- reaction Ru(acac)2(CO)2* → Ru(acac)2(CO)* + CO* on Ru(0001) precovered with 5.7 CO per nm², 1.59 nm² cell, acac: acetylacetonate: rev-vdW-DF2 transition-state Ru–C bond length for the bond being broken 2.60 Å, TS imaginary mode frequency with a frozen slab (absolute value) 160 cm^-1, net Bader charge of the adsorbate at the transition state -0.52 e, E_ZPE(TS) − E_ZPE(IS) -0.01 eV